Simulation summary

* BaSn [Cmcm], (001) surface, 4.7 Å thick layer: PBE WF 2.62 eV
* Mg₅CdSSe₂Te₃ [Cm]: PET-OMAD-S (machine-learned potential) atomic volume 29.2 Å^3/atom
* chalcopyrite AgInSe₂, neutral vacancy on the silver sublattice, 32-site supercell: PBEsol computed HOMO-LUMO gap 0.000 eV
* Ru₂Si [Pnma]: PBE density of states within about 0.4 eV of the Fermi energy 0.773 states/eV per atom
* rock-salt AlAs, (001) surface, 15.9 Å thick layer: PBE+D3(BJ) WF 4.68 eV
* Zn2Cd2Se3Te [P3m1], neutral Cd vacancy (next to 4 Se), 32-atom cell: PBEsol average nearest-neighbor outward relaxation at the defect site -0.235 Å, maximum atomic displacement in the host lattice 0.282 Å
* ZrTiN₂ [R3̄m], (112̄0) surface, 6.2 Å thick layer: PET-MAD-S 1.6 (machine-learned potential) E_surf 2.90 J m⁻²
* InGaSe₂ [Pmn2₁], free-standing 2D crystal, 2 layers thick: PBE+D3(BJ) computed band-gap energy 1.17 eV
* MnGa4 [Im-3m], neutral Mn vacancy, 30-atom cell, Mn-rich: SevenNet-0 (machine-learned potential) defect formation enthalpy ΔHf 1.04 eV
* BN [P6̄m2], free-standing 2D crystal, 2 layers thick: PW91 electron effective mass m* 0.51 mₑ
* InGa₄PSb₄ [Cm], (010) surface, 8.6 Å thick layer: PBEsol valence band maximum below the vacuum level 4.67 eV
* Cd₂SeTe [P4̄m2], neutral tellurium-on-selenium antisite defect, 32-atom supercell, referenced to the pure elements: LDA (remark: doubtful: it includes the strain energy of another functional's geometry) defect formation enthalpy ΔHf 0.08 eV
* Cd₃SSeTe [Imm2], (010) surface, 8.9 Å thick layer: HSE06@PBE electron affinity χ 4.10 eV
* eta-MgZn2 [P63/mmc], (10-10) surface, 13.4 Å film: PBEsol density of states within about 0.2 eV of the Fermi energy 0.325 states/eV per atom
* GaSe, free-standing 2D crystal: PBEsol cell parameter a 3.765 Å, vertical distance between the top and bottom atoms 4.789 Å
* IrNiCuAl₃ [P4mm], neutral aluminum-on-iridium antisite defect, 24-atom supercell, referenced to the pure elements: PBE defect formation enthalpy ΔHf 2.28 eV
* Ag₂SiTeO₆ [R3]: LDA cell parameter a 4.967 Å, c-axis lattice parameter 16.59 Å
* Hf2Se3S [P-3m1]: rev-vdW-DF2 formation energy per atom -1.49 eV per atom
* CdAl₅ [P2/m], (001) surface, 7.2 Å thick layer: WC (remark: doubtful: it includes the strain energy of another functional's geometry) E_surf 0.89 J m⁻²
* MoSSe [P3̄m1], nitrogen dopant on a selenium site, -3% biaxial strain in the (0001) plane (indexed on the ordered cell), 12.5% N doping: PBE+D3(BJ) computed HOMO-LUMO gap 0.000 eV
* TaAl [R3̄m], (101̄0) surface, 6.8 Å thick layer: PBEsol WF 4.24 eV
* Ge₂InSbTe₅ [P3m1], bismuth dopant on a tellurium site (site 2 of 5), with 20% bismuth: SCAN density of states within about 0.4 eV of the Fermi energy 0.370 states/eV per atom
* HfTiZr₂Si₄O₁₆ [C2]: PBE harmonic average of the effective mass of holes over crystal directions 1.578 mₑ, Hill shear modulus 92.66 GPa, polycrystalline Young's modulus (Hill) 243.2 GPa, maximum zone-centre vibrational frequency of the computational cell 887.4 cm^-1, E_mix (ref. HfZrSi₂O₈ and TiZrSi₂O₈, both I4̄) 3.241 meV per atom
* CrNbC2 [P-6m2], (11-20) surface, 4.4 Å film: PBE (remark: doubtful) E_surf 2.67 J m⁻²
* GaNbO₄ [C2/m], (100) surface, 11.9 Å thick layer: LDA electron affinity χ 4.78 eV
* Fe₂PBr [P4mm]: PBE+D3(BJ) elastic constant C13 14.12 GPa, elastic constant C33 50.55 GPa, elastic constant C44 16.72 GPa
* hexagonal Ti₃Sn, (0001) surface, 4.8 Å thick layer: AM05 WF 3.84 eV
* Ga₂Al₄PAs₅ [P3m1], beryllium dopant on an aluminum site (site 1 of 4), with 25% beryllium: PBEsol (remark: doubtful) M_tot per cell 0.092 μB, maximum spin magnetic moment on a single atom 0.021 μB
* TaVN₂ [P3], neutral vacancy on the vanadium sublattice (site 2 of 3), 36-atom supercell, referenced to the pure elements: MACE-MPA-0 (machine-learned potential) defect formation enthalpy ΔHf 2.74 eV
* Sn₂CGe [R3m], (112̄0) surface, 7.8 Å thick layer: PBEsol average nearest-neighbour interatomic distance 2.275 Å, film thickness (nucleus to nucleus) 7.343 Å, minimum distance between any two atoms 2.116 Å
* Sb2Se2Te, Si substituting for Sb (next to 6 Se) in a sheet, under -1.6% of biaxial strain in its plane, 25% Si: LDA computed maximum gap around the Fermi energy 0.255 eV, computed HOMO-LUMO gap 0.000 eV
* wurtzite CdSe [P6₃mc], (112̄0) surface, 8.6 Å thick layer: WC electron affinity χ 4.28 eV; vs measured: CdSe (hexagonal, P63mc): electron affinity = 4.95 eV